We ran ωB97X-D3(BJ) on the gas-phase protonolysis TS for Co(CH2CHCH2)(CO)3 + (CH3)3CNH2 → Co((CH3)3CNH)(CO)3 + CH3CHCH2 (singlet path) and found that its r_H–C (forming bond) is 1.33 Å and its Mayer bond order of the incipient H···C bond is 0.62. We ran RPBE ΔSCF on r²SCAN+rVV10 geometries on a C atom (bonded to 3 H and N; one of 8 alike) of intact adsorbed Zr(NMe2)4 on Mo(110)-(2×1)-O (θ = 1/2, 3-fold hollow sites) (coverage 0.89 per nm²) (remark: not checked against measurements; partly dissociated, with a bond stretched by over 18%) and found that its core-level C 1s binding-energy shift (relative to C bonded to 3 H and N in gaseous Zr(NMe2)4, a mean over 8 such atoms, after adding the adsorbate-free surface's work function) is -0.65 eV. We ran r²SCAN ΔSCF on the (Lu_Hf–Zr_Hf) defect complex in monoclinic HfO2 (charge -1, atom: Lu with 7 O at 2.15 to 2.33 Å, part of the defect) (remark: such values missed their lab check, which had only other elements) and found that its Lu 4d BE shift referenced to the lutetium-on-hafnium defect with charge -1 is 0.03 eV, its initial-state component of the Lu 4d XPS chemical shift, referenced to lutetium substituting for hafnium in the -1 charge state is 0.05 eV and its final-state relaxation contribution to the Lu 4d BE shift (reference: Lu on the Hf sublattice at charge -1) is -0.02 eV. We ran HSE06 on r²SCAN geometries on a Ga atom (neighbours O at 1.82, 1.83 and 1.86 Å; H at 1.63 Å; nearest metal Zn at 2.96 Å; 1.63 Å from the defect) at an O vacancy holding two H (charge 0; as two H on metals; the missing O was bonded to 1 In, 1 Ga and 1 Zn; nearest metals Ga at 1.7 Å, Zn at 2.1 Å, In at 2.2 Å, Zn at 3.4 Å and Ga at 3.5 Å) in a-In–Ga–Zn–O with cation ratio In:Ga:Zn = 2:1:2 (remark: such values missed their lab check; a learned potential made the glass) and found that its ⁷¹Ga quadrupole coupling constant (C_Q) is -10.2 MHz and its electric-field-gradient (EFG) asymmetry η is 0.67. When Cr diffusing interstitially in GaAs (path: the lowest for long-range travel, charge +1) is calculated with PBEsol (remark: the same calculation in r2SCAN missed its lab check), the lowest eigenvalue of the saddle-point elastic dipole tensor relative to the orientation-averaged ground state (positive for lattice expansion) is 1.2 eV, the ΔP2 (ΔP1 ≤ ΔP2 ≤ ΔP3), principal values of the saddle-point elastic dipole minus the orientation-averaged ground-state dipole, positive = expansive is 3.3 eV and the largest principal value of the saddle-point elastic dipole tensor relative to the orientationally averaged ground-state dipole tensor (positive for lattice expansion) is 3.3 eV. When the reaction Ru(C2H5)Cp(CO)2* + O* → Ru(C2H4)Cp(CO)2* + OH* on Ru(10-11) is calculated with harmonic transition-state theory on RPBE//rev-vdW-DF2 (remark: the barrier may be far too high, as the path may not begin at the reactant's lowest pose; only an estimate, as no saddle converged; further bonds break past the saddle), the 200 °C forward rate constant per site at unit coverages, log10(k/s⁻¹) is -1.2, the 300 °C forward rate constant per site at unit coverages, log10(k/s⁻¹) is 1.2 and the 400 °C forward rate constant per site at unit coverages, log10(k/s⁻¹) is 3.0. We ran r²SCAN on interstitial O in amorphous In-Ga-Zn oxide (In:Ga:Zn = 3:2:1) (at a site where it rests at charge 0 as a peroxide ion, with O bonded to In at 2.28 Å, In at 2.43 Å, In at 2.49 Å, and O bonded to In at 2.14 Å, In at 2.20 Å, In at 2.43 Å) (remark: a learned potential made the glass; not checked against measurements, and a related check on crystals missed; the RPA puts such levels lower in energy; one site in one model) and found that its (0/-2) CTL below the CBM is 1.05 eV. When Ni on Si's site in diamond cubic Si [Fd-3m] (charge -1, 1 unpaired electron) is calculated with HSE06 (partly with r²SCAN force constants) + T-matrix (remark: not checked against measurements; leaves out scattering by the defect's spin or reorientation; rough, as its electronic state depends on the k-points), the lowest resonance frequency in phonon scattering from the phase shifts, including broad resonances is 1.3 THz. We ran r²SCAN+rVV10 on yttrium-doped HfO2 in the polar Pca2_1 phase, Y on 6.25% of cation sites with compensating V_O on 1.56% of O sites ((111) film at +2% biaxial strain, one quasi-random Hf30Y2O63 cell, uniform polarization reversal with the polar and spacer layers swapping roles) (remark: not checked against measurements) and found that its energy of the polarization-reversed state with respect to the starting state, for a fixed dopant arrangement is 10.1 meV per formula unit, its Ps along c (ΔP/2) is 42.7 μC/cm2 and its spontaneous polarization in the film thickness direction is 24.3 μC/cm2. We ran B3LYP-D4/C-PCM on the third transition state in the aqueous cleavage of the Si-Si bond of SiH3-SiH3 (a cluster model of silicon) by OH⁻ (1 further explicit water, etchant at 1 mol/L, associative path; at this point: H transfer) and found that its Si-Si bond distance (bond to the leaving group) is 4.093 Å and its magnitude of the imaginary wavenumber is 1018 cm^-1. When an O atom (neighbours In at 2.13 Å (which has 6 O), In at 2.14 Å (5 O), In at 2.16 Å (6 O)) in amorphous In-Ga mixed oxide with a molar In-to-Ga ratio of 1:1 (defect-free, quenched sample 5, 1 eV broadening, energy scale calibrated to ZnO's measured peak) is calculated with r²SCAN with half a core hole (remark: not checked against measurements; a learned potential made the glass), the maximum cross-section σ_max of the 1st of 3 O K-edge absorption peaks is 1.32 Mb, the O K-edge absorption cross section at the 2nd of 3 peaks is 0.99 Mb and the photoabsorption cross-section σ at the 3rd of 3 O K-edge peaks is 0.97 Mb. We ran rev-vdW-DF2 on the reaction BH3* → BH2* + H* on Rh(111) precovered with 1.9 acac per nm² (1.57 nm² cell, acac: acetylacetonate) (remark: this method missed its lab check on clean surfaces' barriers; any barrier to entering the layer is left out) and found that its transition-state energy relative to the gas-phase reactant is -2.46 eV.